{"compound": "gaseous AlMe(nPr)", "system": "name: methyl(propyl)aluminium", "method": "ωB97X-D3(BJ)", "Al partial atomic charge (Hirshfeld) [e]": 0.34, "Hirshfeld charge on the CH₃ ligand [e]": -0.19, "Hirshfeld charge on the propyl ligand [e]": -0.15, "integrated spin density on the Al atom (Hirshfeld partitioning)": 0.78, "spin population on the CH₃ ligand from Hirshfeld analysis": 0.10, "Hirshfeld spin population on the propyl ligand": 0.12}
{"compound": "gaseous AlMe2(SiH3)", "system": "name: dimethyl(silyl)aluminium", "method": "ωB97X-D3(BJ)", "Al partial atomic charge (Hirshfeld) [e]": 0.51, "Hirshfeld charge on each CH3 ligand [e]": -0.18, "Hirshfeld charge on SiH3 [e]": -0.14}
{"compound": "gaseous Al(AsH3)⁻", "system": "triplet, anion of: (arsine)aluminium", "method": "ωB97X-D3(BJ)", "Al partial atomic charge (Hirshfeld) [e]": -0.77, "Hirshfeld charge on the arsine ligand [e]": -0.23, "integrated spin density on the Al atom (Hirshfeld partitioning)": 1.45, "Hirshfeld spin population on the arsine ligand": 0.55}
{"compound": "gaseous AlMe(nPr)⁺", "system": "singlet, cation of: methyl(propyl)aluminium", "method": "ωB97X-D3(BJ)", "Al partial atomic charge (Hirshfeld) [e]": 0.79, "Hirshfeld charge on the CH₃ ligand [e]": -0.03, "Hirshfeld charge on the propyl ligand [e]": 0.23}
{"compound": "gaseous AlCl2(OCH2CF3)⁺", "system": "doublet, cation of: dichloro(2,2,2-trifluoroethoxo)aluminium", "method": "ωB97X-D3(BJ)", "Al partial atomic charge (Hirshfeld) [e]": 0.57, "Hirshfeld charge q(Cl) per atom [e]": -0.10, "Hirshfeld charge on the 2,2,2-trifluoroethoxo ligand [e]": 0.62, "integrated spin density on the Al atom (Hirshfeld partitioning)": 0.01, "Hirshfeld spin density on each chlorine atom": 0.03, "Hirshfeld spin population on the 2,2,2-trifluoroethoxo ligand": 0.92}
{"compound": "gaseous AlH3(AsH3)⁺", "system": "doublet, cation of: (arsine)trihydridoaluminium", "method": "ωB97X-D3(BJ)", "Al partial atomic charge (Hirshfeld) [e]": 0.53, "algebraically smallest Hirshfeld (stockholder) charge on one hydrogen atom bound solely to the central aluminum [e]": -0.09, "highest Hirshfeld charge on a terminal H atom bonded to the central Al [e]": 0.01, "Hirshfeld charge on the arsine ligand [e]": 0.54, "integrated spin density on the Al atom (Hirshfeld partitioning)": 0.38, "lowest Hirshfeld spin on a single terminal H at the Al centre": 0.00}
{"compound": "gaseous AlF3", "system": "name: aluminium trifluoride", "method": "ωB97X-D3(BJ)", "Al partial atomic charge (Hirshfeld) [e]": 0.86, "Hirshfeld charge q(F) per atom [e]": -0.29}
{"compound": "gaseous Al(O2CH)2⁺", "system": "singlet, cation of: bis(formato)aluminium", "method": "ωB97X-D3(BJ)", "Al partial atomic charge (Hirshfeld) [e]": 0.90, "Hirshfeld charge on each formato ligand [e]": 0.05}